{"formula": "a-Ga-Zn-O (cation ratio Ga:Zn = 5:1)", "case": "Ga atom (bonded to 4 O at 1.80 to 1.88 Å) (the lower in coupling of 2 such), no defects, quench #7", "xc": "r2SCAN with semicore states", "remark": "such values missed their lab check; a learned potential made the glass", "quadrupole coupling C_Q of ⁷¹Ga [MHz]": -18.7}
{"formula": "a-Ga-Zn-O (cation ratio Ga:Zn = 2:1)", "case": "Ga atom (bonded to 4 O at 1.82 to 1.87 Å), no defects, quench #8", "xc": "r2SCAN with semicore states", "remark": "such values missed their lab check; a learned potential made the glass", "quadrupole coupling C_Q of ⁷¹Ga [MHz]": -15.9}
{"formula": "amorphous 2:1:2 indium-gallium-zinc oxide", "case": "Ga atom (bonded to 4 O; 3.81 Å from the defect) at an O vacancy with one H 2.2 Å away (charge -1; as H on metal; the missing O was bonded to 2 In and 1 Zn; the metals nearest to the vacant site are Zn at 1.7 Å, In at 2.0 Å, In at 2.4 Å, Zn at 2.9 Å and Ga at 3.5 Å)", "xc": "HSE06 on r2SCAN geometries", "remark": "such values missed their lab check; a learned potential made the glass; metals trap two of the electrons, and in HSE06 such forms are almost never as stable as charge +1", "quadrupole coupling C_Q of ⁷¹Ga [MHz]": -14.3}
{"formula": "amorphous In-Ga oxide (In:Ga = 1:5)", "case": "Ga atom (bonded to 5 O; 2.32 Å from the defect) at an O vacancy holding one H (charge +1; as H on metal; the missing O was bonded to 4 Ga; nearest metals Ga at 1.9 Å, Ga at 2.2 Å, Ga at 2.3 Å, Ga at 2.5 Å and Ga at 3.3 Å)", "xc": "r²SCAN", "remark": "such values missed their lab check; a learned potential made the glass", "quadrupole coupling C_Q of ⁷¹Ga [MHz]": -16.2, "field-gradient asymmetry η": 0.17}
{"formula": "amorphous 1:1:4 indium-gallium-zinc oxide", "case": "Ga atom (bonded to 4 O; to 5 O without the defect; 3.96 Å from the defect) at an O vacancy (charge +2; the missing O was bonded to 4 Zn; nearest metals Zn at 1.9 Å, Zn at 2.0 Å, Zn at 2.2 Å, Zn at 2.5 Å and Zn at 3.4 Å)", "xc": "r²SCAN", "remark": "such values missed their lab check; a learned potential made the glass; includes a lasting rearrangement of the glass", "quadrupole coupling C_Q of ⁷¹Ga [MHz]": -18.2, "field-gradient asymmetry η": 0.63}
{"formula": "amorphous Ga2O3", "case": "Ga atom (bonded to 5 O at 1.90 to 2.19 Å), defect-free, quenched sample 7", "xc": "r2SCAN with semicore states", "remark": "such values missed their lab check; a learned potential made the glass", "quadrupole coupling C_Q of ⁷¹Ga [MHz]": 6.4}
{"formula": "amorphous In-Ga-Zn oxide (In:Ga:Zn = 3:2:1)", "case": "Ga atom (bonded to 4 O; 3.58 Å from the defect) at an O vacancy holding one H (charge -1; as H on metal; the missing O was bonded to 2 In and 2 Ga; nearest metals Ga at 1.7 Å, Ga at 1.9 Å, In at 2.9 Å, In at 3.4 Å and In at 3.4 Å)", "xc": "r²SCAN", "remark": "such values missed their lab check; a learned potential made the glass; it may ionize in a larger cell; metals trap two of the electrons, and in HSE06 such forms are almost never as stable as charge +1; includes a lasting rearrangement of the glass", "quadrupole coupling C_Q of ⁷¹Ga [MHz]": 21.6, "field-gradient asymmetry η": 0.11}
{"formula": "amorphous 2:3:1 indium-gallium-zinc oxide", "case": "Ga atom (bonded to 4 O at 1.84 to 1.96 Å), no defects, quench #3", "xc": "r2SCAN with semicore states", "remark": "such values missed their lab check; a learned potential made the glass", "quadrupole coupling C_Q of ⁷¹Ga [MHz]": -26.0}
{"formula": "a-Ga-Zn-O (cation ratio Ga:Zn = 1:1)", "case": "Ga atom (bonded to 4 O; 3.57 Å from the defect) at an O vacancy (charge 0; the missing O was bonded to 1 Ga and 3 Zn; nearest metals Zn at 1.4 Å, Zn at 1.8 Å, Zn at 2.1 Å, Ga at 2.2 Å and Ga at 3.5 Å)", "xc": "HSE06 on r2SCAN geometries", "remark": "such values missed their lab check; a learned potential made the glass", "quadrupole coupling C_Q of ⁷¹Ga [MHz]": -10.8}
{"formula": "amorphous 1:1:2 indium-gallium-zinc oxide", "case": "Ga atom (neighbours O at 1.83, 1.84 and 1.85 Å; H at 1.62 Å; nearest metal Ga at 3.08 Å; 1.62 Å from the defect) at an O vacancy with one H 3.1 Å away (charge -1; as H on metal; the missing O was bonded to 2 Ga and 1 Zn; the metals nearest to the vacant site are In at 1.8 Å, Zn at 2.1 Å, Ga at 2.7 Å, In at 3.0 Å and Ga at 3.1 Å)", "xc": "r²SCAN", "remark": "such values missed their lab check; a learned potential made the glass; it may ionize in a larger cell; metals trap two of the electrons, and in HSE06 such forms are almost never as stable as charge +1", "quadrupole coupling C_Q of ⁷¹Ga [MHz]": -13.4, "field-gradient asymmetry η": 0.53}
{"formula": "a-In-Ga-O (cation ratio In:Ga = 2:1)", "case": "Ga atom (neighbours O at 1.91, 1.91, 1.91 and 2.12 Å; H at 1.67 Å; nearest metal In at 3.13 Å; 1.67 Å from the defect) at an O vacancy holding two H (charge 0; as two H on metals; the missing O was bonded to 1 In and 2 Ga; nearest metals Ga at 1.9 Å, Ga at 2.0 Å, In at 2.5 Å, In at 3.1 Å and In at 3.3 Å)", "xc": "HSE06 on r2SCAN geometries", "remark": "such values missed their lab check; a learned potential made the glass; the sign means little, as η is near 1", "quadrupole coupling C_Q of ⁷¹Ga [MHz]": -15.8, "field-gradient asymmetry η": 0.96}
{"formula": "amorphous In-Ga-Zn oxide (In:Ga:Zn = 1:4:1)", "case": "Ga atom (bonded to 5 O; 2.59 Å from the defect) at interstitial H (charge -1; as a hydroxyl; nearest metals Ga at 2.4 Å, Ga at 2.5 Å, Ga at 2.6 Å, Ga at 3.0 Å and In at 3.1 Å)", "xc": "HSE06 on r2SCAN geometries", "remark": "such values missed their lab check; a learned potential made the glass; metals trap two of the electrons, and in HSE06 such forms are almost never as stable as charge +1", "quadrupole coupling C_Q of ⁷¹Ga [MHz]": 28.3}
{"formula": "a-In-Ga-O (cation ratio In:Ga = 3:1)", "case": "Ga atom (bonded to 4 O; to 5 O without the defect; 2.39 Å from the defect) at an O vacancy holding two H (charge +2; as one H on metal and a hydroxyl; the missing O was bonded to 2 In and 2 Ga; nearest metals Ga at 1.8 Å, In at 2.4 Å, Ga at 2.4 Å, In at 2.4 Å and Ga at 3.4 Å)", "xc": "HSE06 on r2SCAN geometries", "remark": "such values missed their lab check; a learned potential made the glass", "quadrupole coupling C_Q of ⁷¹Ga [MHz]": -19.4}
{"formula": "amorphous In-Ga-Zn oxide (In:Ga:Zn = 5:1:6)", "case": "Ga atom (bonded to 5 O; to 4 O without the defect; 3.31 Å from the defect) at an O vacancy (charge +2; the missing O was bonded to 2 In and 2 Zn; nearest metals Zn at 2.2 Å, In at 2.2 Å, Zn at 2.6 Å, In at 2.6 Å and Ga at 3.3 Å)", "xc": "LAK on r2SCAN geometries", "remark": "such values missed their lab check; a learned potential made the glass", "quadrupole coupling C_Q of ⁷¹Ga [MHz]": -13.2}
{"formula": "a-In-Ga-O (cation ratio In:Ga = 1:2)", "case": "Ga atom (bonded to 5 O; 2.97 Å from the defect) at interstitial H (charge +1; as a hydroxyl; nearest metals Ga at 2.4 Å, Ga at 2.4 Å, Ga at 3.0 Å, Ga at 3.1 Å and In at 3.4 Å)", "xc": "LAK on r2SCAN geometries", "remark": "such values missed their lab check; a learned potential made the glass", "quadrupole coupling C_Q of ⁷¹Ga [MHz]": 14.2}
{"formula": "amorphous 1:2:1 indium-gallium-zinc oxide", "case": "Ga atom (bonded to 5 O; 3.74 Å from the defect) at an O vacancy with one H 2.3 Å away (charge -1; as H on metal; the missing O was bonded to 1 In, 2 Ga and 1 Zn; the metals nearest to the vacant site are Ga at 1.6 Å, In at 1.7 Å, Ga at 2.5 Å, Zn at 2.6 Å and In at 3.7 Å)", "xc": "HSE06 on r2SCAN geometries", "remark": "such values missed their lab check; a learned potential made the glass; metals trap two of the electrons, and in HSE06 such forms are almost never as stable as charge +1", "quadrupole coupling C_Q of ⁷¹Ga [MHz]": 23.6}
{"formula": "amorphous InGaZnO₄ with a low mass density of 4.75 g cm⁻³", "case": "Ga atom (bonded to 4 O; 3.30 Å from the defect) at an O vacancy (charge +2; the missing O was bonded to 2 Ga and 2 Zn; nearest metals Ga at 1.7 Å, Zn at 2.1 Å, Ga at 2.5 Å, Zn at 2.7 Å and Ga at 3.1 Å)", "xc": "HSE06 on r2SCAN geometries", "remark": "such values missed their lab check; a learned potential made the glass; includes a lasting rearrangement of the glass", "quadrupole coupling C_Q of ⁷¹Ga [MHz]": 27.3}
{"formula": "amorphous 1:3:6 indium-gallium-zinc oxide", "case": "Ga atom (bonded to 4 O; to 5 O without the defect; 3.78 Å from the defect) at an O vacancy (charge +2; the missing O was bonded to 3 In and 1 Zn; nearest metals Zn at 2.4 Å, In at 2.4 Å, In at 2.5 Å, In at 2.7 Å and In at 2.9 Å)", "xc": "HSE06 on r2SCAN geometries", "remark": "such values missed their lab check; a learned potential made the glass; includes a lasting rearrangement of the glass", "quadrupole coupling C_Q of ⁷¹Ga [MHz]": 21.2}
{"formula": "a-Ga-Zn-O (cation ratio Ga:Zn = 1:5)", "case": "Ga atom (bonded to 4 O; 3.51 Å from the defect) at interstitial H (charge -1; as H on metal; nearest metals Zn at 1.6 Å, Zn at 1.7 Å, Ga at 3.3 Å, Zn at 3.4 Å and Zn at 3.5 Å)", "xc": "LAK on r2SCAN geometries", "remark": "such values missed their lab check; a learned potential made the glass; usually not the lowest form at this charge; includes a lasting rearrangement of the glass", "quadrupole coupling C_Q of ⁷¹Ga [MHz]": 14.1}
{"formula": "amorphous 4:1:1 indium-gallium-zinc oxide", "case": "Ga atom (bonded to 4 O; 2.87 Å from the defect) at interstitial H (charge -1; as a hydroxyl; nearest metals In at 2.6 Å, In at 2.7 Å, In at 2.7 Å, In at 2.7 Å and In at 2.7 Å)", "xc": "HSE06 on r2SCAN geometries", "remark": "such values missed their lab check; a learned potential made the glass; the structure isn't a minimum in HSE06; it may ionize in a larger cell; metals trap two of the electrons, and in HSE06 such forms are almost never as stable as charge +1", "quadrupole coupling C_Q of ⁷¹Ga [MHz]": 9.2}
{"formula": "amorphous 1:3:2 indium-gallium-zinc oxide", "case": "Ga atom (bonded to 4 O at 1.80 to 1.93 Å), no defects, quench #6", "xc": "LAK on r2SCAN geometries", "remark": "such values missed their lab check; a learned potential made the glass", "quadrupole coupling C_Q of ⁷¹Ga [MHz]": -20.1}
{"formula": "a-In-Ga-O (cation ratio In:Ga = 1:1)", "case": "Ga atom (bonded to 4 O and 1 H; to 5 O without the defect; 1.92 Å from the defect) at an O vacancy holding two H (charge 0; as two H on metals; the missing O was bonded to 2 In and 2 Ga; nearest metals Ga at 2.2 Å, Ga at 2.2 Å, In at 2.3 Å, In at 2.8 Å and In at 3.4 Å)", "xc": "HSE06 on r2SCAN geometries", "remark": "such values missed their lab check; a learned potential made the glass", "quadrupole coupling C_Q of ⁷¹Ga [MHz]": 17.8}